DFT results

r2SCAN+U shifted to the HSE06 gap run on monoclinic Zn3Fe2(SeO3)6 (space group P21/c) finished: refractive index at long wavelengths = 1.93, electronic permittivity = 3.71, refractive index at 589 nm = 1.98, birefringence at long wavelengths = 0.107, birefringence at 589 nm = 0.122, Abbe number = 22
r2SCAN shifted to the HSE06 gap run on trigonal ErLuAg2O4 (space group P-3m1) finished: refractive index at long wavelengths = 2.08, electronic permittivity = 4.34, refractive index at 589 nm = 2.15, birefringence at long wavelengths = 0.068, birefringence at 589 nm = 0.087, Abbe number = 22
r2SCAN+rVV10 shifted to the HSE06 gap run on orthorhombic Cs2Co2PtSe4 (space group Fmmm) finished: refractive index at long wavelengths = 2.57, electronic permittivity = 6.59, refractive index at 589 nm = 2.99, birefringence at long wavelengths = 0.226, birefringence at 589 nm = 0.580, onset of direct absorption at 1 per μm = 1.97 eV
r2SCAN shifted to the HSE06 gap run on tetragonal Cs3TiOF5 (space group I4mm) finished: refractive index at long wavelengths = 1.57, electronic permittivity = 2.46, refractive index at 589 nm = 1.58, birefringence at long wavelengths = 0.092, birefringence at 589 nm = 0.100, Abbe number = 59
r2SCAN+U shifted to the HSE06 gap run on cubic Rb4CaMn3F12 (space group Im-3m) finished: refractive index at long wavelengths = 1.49, electronic permittivity = 2.21, refractive index at 589 nm = 1.50, Abbe number = 83, onset of direct absorption at 1 per μm = 6.70 eV, theoretical onset above band gap = 1.35 eV
r2SCAN+rVV10 shifted to the HSE06 gap run on rhombohedral NaSr2InCl6 (space group R3) finished: refractive index at long wavelengths = 1.73, electronic permittivity = 2.99, refractive index at 589 nm = 1.77, birefringence at long wavelengths = 0.015, birefringence at 589 nm = 0.013, Abbe number = 25
r2SCAN+rVV10 shifted to the HSE06 gap run on Ca2CeThP4 (space group P2/m) finished: refractive index at long wavelengths = 3.63, electronic permittivity = 13.2, refractive index at 589 nm = 3.13, birefringence at long wavelengths = 0.331, birefringence at 589 nm = 0.109, onset of direct absorption at 1 per μm = 1.12 eV
r2SCAN shifted to the HSE06 gap + SOC run on orthorhombic CsTl3Br4 (space group Cmmm) finished: refractive index at long wavelengths = 2.06, electronic permittivity = 4.22, refractive index at 589 nm = 2.17, birefringence at long wavelengths = 0.007, birefringence at 589 nm = 0.008, Abbe number = 12